| Compound | Symmetry | Theory | Remark | E_mix (ref. Y2Cr3Al and Y2Co3Al, both R-3m) [meV atom⁻¹] |
|---|---|---|---|---|
| AlCoCr2Y2 | C2/m | LDA | doubtful: it includes the strain energy of another functional's geometry | 7.248 |